CrLi2O4V (space group C2/m)
functional: r²SCAN+U
hole effective mass along the c axis: 2.1 m₀
effective hole mass parallel to b: 2.7 m₀
m_h* normal to the bc plane: 18 m₀

Y3In3ZrSe8 (space group R-3m)
functional: r²SCAN+rVV10
hole effective mass in the ab plane: 0.41 m₀
hole effective mass along the c axis: 0.13 m₀

BiF6Rh (space group R-3)
functional: DFT-r2SCAN
hole effective mass in the ab plane: 4.0 m₀
hole effective mass along the c axis: 3.0 m₀

Ag2S4SiTe (space group P1)
functional: r²SCAN+rVV10
effective hole mass 11° away from the [1−10] direction: 0.77 m₀
effective hole mass 10° away from the [111] direction: 1.0 m₀
effective hole mass 13° away from the [11−1] direction: 2.1 m₀

Al12Ba6Bi2O27 (space group R3)
functional: DFT-r2SCAN
hole effective mass along the c axis: 4.2 m₀

B2BiCaGaO7 (space group Cmm2)
functional: DFT-r2SCAN
hole effective mass along the c axis: 2.4 m₀
effective hole mass parallel to b: 3.6 m₀
m_h* along a: 12 m₀

C22H24N4NiO8 (space group P-1)
functional: r²SCAN+rVV10
effective hole mass 5° away from the [1−1−1] direction: 0.82 m₀
effective hole mass 6° away from the [11−1] direction: 4.7 m₀
effective hole mass 23° away from the [101] direction: 25 m₀

double perovskite La2MnO6Ti
functional: r²SCAN+U
hole effective mass along the c axis: 5.5 m₀
effective hole mass parallel to b: 11 m₀

TlHgO (space group C2/m)
functional: r²SCAN+rVV10
hole effective mass at 19° from the a* axis: 0.51 m₀
effective hole mass parallel to b: 0.89 m₀
valence-band hole effective mass at an angle of 19° to c: 2.2 m₀

NaS4ScSi (space group P21/m)
functional: DFT-r2SCAN
effective hole mass parallel to b: 0.42 m₀
hole effective mass at 10° from the c* axis: 6.9 m₀
hole effective mass at 10 degrees from the crystallographic a direction: 12 m₀

C10H8N2S2 (space group P21/c)
functional: r²SCAN+rVV10
hole effective mass at 12 degrees from the crystallographic a direction: 1.0 m₀
effective hole mass parallel to b: 2.4 m₀
hole effective mass at 12° from the c* axis: 2.6 m₀

CoMnO6Se (space group C2/c)
functional: r²SCAN+U
valence-band hole effective mass at an angle of 2° to c: 2.2 m₀
effective hole mass parallel to b: 3.5 m₀
hole effective mass at 2° from the a* axis: 6.1 m₀